Cs4Sn2Cl4IBr3 in Amm2 / DFT (PBEsol) / hole mass (harmonic mean over directions) 0.202 m_e / median energy of the optical transitions 5.337 eV
Ba2Nb5O9 in P4/mmm, +2% biaxial strain in the (001) plane / HSE06 hybrid DFT / calculated band gap 0.0 eV